DFT results

LAK ΔSCF on r2SCAN geometries gives an In atom (with a share of the trapped electrons; neighbours O at 2.12, 2.21, 2.22, 2.23 and 2.23 Å; nearest metal Zn at 2.91 Å; 2.06 Å from the defect) at an O vacancy (charge 0; the missing O was bonded to 2 In and 1 Zn; nearest metals In at 1.4 Å, In at 2.1 Å, Zn at 2.2 Å, In at 3.2 Å and Zn at 3.3 Å) in amorphous multicomponent oxide with In, Ga and Zn cations in a mole ratio of 5:1:3 (remark: not checked against measurements; a learned potential made the glass) an In 3d binding energy relative to the average for indium in the defect-free film of -0.30 eV.

HSE06 ΔSCF on r2SCAN geometries predicts that an In atom (with a share of the trapped electrons; neighbours O at 2.07, 2.12, 2.32 and 2.51 Å; nearest metal In at 2.74 Å; 2.64 Å from the defect) at interstitial H (charge -1; as a hydroxyl; nearest metals In at 2.6 Å, Ga at 2.7 Å, In at 2.8 Å, In at 2.9 Å and In at 2.9 Å) in amorphous multicomponent oxide with In, Ga and Zn cations in a mole ratio of 2:2:1 (remark: not checked against measurements; a learned potential made the glass; the structure isn't a minimum in HSE06; metals trap two of the electrons, and in HSE06 such forms are almost never as stable as charge +1; includes a lasting rearrangement of the glass; without the cell's charged background, about 0.2 eV higher per unit of positive charge) has an In 3d binding energy relative to the average for indium in the defect-free film of -0.61 eV.

LAK ΔSCF on r2SCAN geometries gives an In atom (neighbours O at 2.19, 2.21, 2.23, 2.28 and 2.30 Å; H at 1.87 Å; nearest metal Ga at 3.14 Å; 1.87 Å from the defect) at interstitial H (charge -1; as H on metal; nearest metals In at 1.9 Å, In at 1.9 Å, Ga at 2.7 Å, Ga at 2.8 Å and Ga at 3.3 Å) in amorphous In-Ga oxide (In:Ga = 1:2) (remark: not checked against measurements; a learned potential made the glass; usually not the lowest form at this charge; without the cell's charged background, about 0.2 eV higher per unit of positive charge) an In 3d binding energy relative to the average for indium in the defect-free film of 0.31 eV.

r2SCAN ΔSCF gives an In atom (neighbours O at 2.06, 2.10, 2.11, 2.25 and 2.25 Å; nearest metal Zn at 3.14 Å) in amorphous multicomponent oxide with In, Ga and Zn cations in a mole ratio of 1:2:1 (quenched structure 3, no defects) (remark: not checked against measurements; a learned potential made the glass) an In 3d binding energy relative to the average for indium in the defect-free film of 0.02 eV.

PBEsol ΔSCF on HSE06 geometries predicts that an In atom (bonded to 6 O at 2.06 to 2.42 Å; 0.1 Å into the amorphous InGaZnO4 from the interface) in a stack of a-SiO2/a-InGaZnO4 stack (model 2) (remark: atoms' shifts narrowly missed their lab check; one small model of the interface) has an In 3d core-electron binding energy shift (ΔCEBE), with the a-InGaZnO4 interior average set to zero of -0.13 eV, an initial-state In 3d core-level shift with respect to the average line position inside the a-InGaZnO4 of -0.36 eV and a core-hole screening contribution to the In 3d shift with respect to the average line in the interior of the amorphous InGaZnO4 of 0.23 eV.

HSE06 ΔSCF on r2SCAN geometries predicts that an In atom (neighbours O at 2.18, 2.19, 2.21, 2.23 and 2.34 Å; H at 1.86 Å; nearest metal Zn at 3.02 Å; 1.86 Å from the defect) at interstitial H (charge -1; as H on metal; nearest metals In at 1.9 Å, In at 2.1 Å, In at 2.9 Å, In at 3.2 Å and In at 3.7 Å) in amorphous multicomponent oxide with In, Ga and Zn cations in a mole ratio of 3:1:1 (remark: not checked against measurements; a learned potential made the glass; usually not the lowest form at this charge; includes a lasting rearrangement of the glass; without the cell's charged background, about 0.2 eV higher per unit of positive charge) has an In 3d binding energy relative to the average for indium in the defect-free film of -0.05 eV.

HSE06 ΔSCF on r2SCAN geometries gives an In atom (with a share of the trapped electrons; neighbours O at 2.17, 2.24, 2.24 and 2.30 Å; nearest metal Zn at 2.71 Å; 3.9 Å from the defect) at interstitial H (charge -1; as a hydroxyl; nearest metals In at 2.6 Å, Zn at 2.7 Å, In at 2.7 Å, In at 2.7 Å and In at 2.8 Å) in amorphous multicomponent oxide with In, Ga and Zn cations in a mole ratio of 2:1:2 (remark: not checked against measurements; a learned potential made the glass; it may ionize in a larger cell; metals trap two of the electrons, and in HSE06 such forms are almost never as stable as charge +1; includes a lasting rearrangement of the glass; without the cell's charged background, about 0.2 eV higher per unit of positive charge) an In 3d binding energy relative to the average for indium in the defect-free film of -0.94 eV.

HSE06 ΔSCF on r2SCAN geometries gives an In atom (neighbours O at 2.07, 2.14, 2.16, 2.17 and 2.22 Å; nearest metal Zn at 2.86 Å; 2.66 Å from the defect) at interstitial H (charge +1; as a hydroxyl; nearest metals Zn at 2.4 Å, Zn at 2.6 Å, Zn at 2.6 Å, In at 2.7 Å and In at 2.8 Å) in non-crystalline In-Zn oxide of metal composition In:Zn = 1:2 (remark: not checked against measurements; a learned potential made the glass; without the cell's charged background, about 0.2 eV higher per unit of positive charge) an In 3d binding energy relative to the average for indium in the defect-free film of 0.48 eV.

HSE06 ΔSCF on r2SCAN geometries gives an In atom (with a share of the trapped electrons; neighbours O at 2.13, 2.17 and 2.20 Å; nearest metal Zn at 2.58 Å; 2.58 Å from the defect) at interstitial H (charge -1; as a hydroxyl; nearest metals Ga at 2.4 Å, Zn at 2.5 Å, Zn at 2.5 Å, In at 2.6 Å and In at 3.1 Å) in low-density amorphous InGaZnO4 (5.24 g/cm³) (remark: not checked against measurements; a learned potential made the glass; metals trap two of the electrons, and in HSE06 such forms are almost never as stable as charge +1; includes a lasting rearrangement of the glass; without the cell's charged background, about 0.2 eV higher per unit of positive charge) an In 3d binding energy relative to the average for indium in the defect-free film of -0.33 eV.

LAK ΔSCF on r2SCAN geometries gives an In atom (with a share of the trapped electrons; neighbours O at 2.07, 2.21, 2.24 and 2.33 Å; nearest metal In at 2.84 Å; 2.47 Å from the defect) at interstitial H (charge -1; as a hydroxyl; nearest metals In at 2.4 Å, In at 2.5 Å, In at 2.8 Å, In at 2.9 Å and In at 2.9 Å) in amorphous multicomponent oxide with In, Ga and Zn cations in a mole ratio of 4:1:1 (remark: not checked against measurements; a learned potential made the glass; it may ionize in a larger cell; metals trap two of the electrons, and in HSE06 such forms are almost never as stable as charge +1; includes a lasting rearrangement of the glass; without the cell's charged background, about 0.2 eV higher per unit of positive charge) an In 3d binding energy relative to the average for indium in the defect-free film of -0.42 eV.

r2SCAN ΔSCF gives an In atom (neighbours O at 2.08, 2.16, 2.22, 2.24 and 2.31 Å; H at 1.96 Å; nearest metal In at 3.04 Å; 1.96 Å from the defect) at an O vacancy holding one H (charge +1; as H on metal; the missing O was bonded to 3 In and 1 Ga; nearest metals In at 2.0 Å, In at 2.2 Å, In at 2.3 Å, Ga at 2.9 Å and In at 3.7 Å) in non-crystalline In-Ga oxide of metal composition In:Ga = 3:1 (remark: not checked against measurements; a learned potential made the glass; without the cell's charged background, about 0.2 eV higher per unit of positive charge) an In 3d binding energy relative to the average for indium in the defect-free film of 0.12 eV.

HSE06 ΔSCF predicts that an In atom (bonded to 6 O at 2.16 to 2.36 Å; 7.0 Å into the amorphous In2O3 from the interface) in a stack of a-HfO2-coated a-In2O3 (remark: atoms' shifts narrowly missed their lab check; one small model of the interface) has an In 3d core-electron binding energy shift (ΔCEBE), with the a-In2O3 interior average set to zero of 0.21 eV.

r2SCAN ΔSCF gives an In atom (with a share of the trapped electrons; neighbours O at 2.08, 2.20, 2.34 and 2.37 Å; nearest metal In at 2.94 Å; 1.63 Å from the defect) at an O vacancy (charge 0; the missing O was bonded to 3 In; nearest metals In at 1.6 Å, In at 2.0 Å, In at 2.2 Å, Ga at 3.0 Å and Zn at 3.2 Å) in amorphous In-Ga-Zn oxide (In:Ga:Zn = 4:2:3) (remark: not checked against measurements; a learned potential made the glass) an In 3d binding energy relative to the average for indium in the defect-free film of -0.40 eV.

LAK ΔSCF on r2SCAN geometries gives an In atom (neighbours O at 2.11, 2.13, 2.15 and 2.25 Å; H at 1.85 Å; nearest metal Ga at 3.20 Å; 1.65 Å from the defect) at an O vacancy holding one H (charge -1; as H on metal; the missing O was bonded to 4 In; nearest metals In at 1.7 Å, In at 2.2 Å, In at 2.3 Å, In at 2.6 Å and In at 3.7 Å) in amorphous In-Ga-Zn oxide (In:Ga:Zn = 5:1:6) (remark: not checked against measurements; a learned potential made the glass; it may ionize in a larger cell; metals trap two of the electrons, and in HSE06 such forms are almost never as stable as charge +1; without the cell's charged background, about 0.2 eV higher per unit of positive charge) an In 3d binding energy relative to the average for indium in the defect-free film of 0.12 eV.

r2SCAN ΔSCF predicts that an In atom (with a share of the trapped electrons; neighbours O at 2.02, 2.23, 2.50 and 2.57 Å; H at 2.39 Å; nearest metal Zn at 2.46 Å; 1.86 Å from the defect) at an O vacancy holding one H (charge -1; as H on metal; the missing O was bonded to 1 In, 1 Ga and 2 Zn; nearest metals In at 1.9 Å, Ga at 1.9 Å, Zn at 2.4 Å, Zn at 2.4 Å and Zn at 3.4 Å) in amorphous In-Ga-Zn oxide (In:Ga:Zn = 2:1:3) (remark: not checked against measurements; a learned potential made the glass; it may ionize in a larger cell; metals trap two of the electrons, and in HSE06 such forms are almost never as stable as charge +1; without the cell's charged background, about 0.2 eV higher per unit of positive charge) has an In 3d binding energy relative to the average for indium in the defect-free film of -0.11 eV.

LAK ΔSCF on r2SCAN geometries predicts that an In atom (neighbours O at 2.05, 2.21, 2.24 and 2.30 Å; H at 1.72 Å; nearest metal Zn at 3.02 Å; 1.72 Å from the defect) at an O vacancy holding two H (charge 0; as two H on metals; the missing O was bonded to 1 In, 1 Ga and 2 Zn; nearest metals Ga at 1.8 Å, Zn at 1.8 Å, Zn at 2.5 Å, In at 2.9 Å and Zn at 3.5 Å) in amorphous multicomponent oxide with In, Ga and Zn cations in a mole ratio of 1:3:6 (remark: not checked against measurements; a learned potential made the glass; includes a lasting rearrangement of the glass) has an In 3d binding energy relative to the average for indium in the defect-free film of 0.13 eV.